Sn3Ge3Si2 (Pmm2), Ga substituting for Sn (next to 4 Si), 1 in 12 | PET-OMat-S (machine-learned potential) | substitution energy E_sub -0.17 eV
Au2GaSn2 (No. 36), Cd_Ga center, substitution level 1/6 | GGA-PBEsol | density of electronic states g(E) within roughly 0.4 eV on either side of the Fermi level 0.319 states/eV per atom
Ti2InN (P63/mmc), Se substituting for N, 1 in 8 | HSE | density of electronic states g(E) within roughly 0.4 eV on either side of the Fermi level 0.383 states/eV per atom
La6C2N (No. 12) | GGA-PBEsol | a-axis lattice constant 17.29 angstrom | b-axis lattice constant 3.648 angstrom | cell length c 7.945 angstrom | ρ 6.169 g cm⁻³ | average nearest-neighbor distance ⟨dNN⟩ 2.527 angstrom | β angle of the conventional unit cell 110.5 °
TiCo5Al4 (No. 123), (101) surface plane, 8.4 Å thick layer | MACE-MPA-0 (machine-learned potential) | E_surf 2.56 J/m2
ordered Zr0.75Ti0.25Se2 (No. 166) | rev-vdW-DF2 (remark: doubtful: it includes the strain energy of another functional's geometry) | enthalpy of formation -1.28 eV/atom
MgLaCuZn (No. 216) | PET-MAD-S 1.6 (machine-learned potential) | lowest optical phonon frequency at Γ (imaginary shown as negative) 75.57 1/cm
Sb3Se4 (No. 166) | HSE12s | calculated band-gap energy 0.00 eV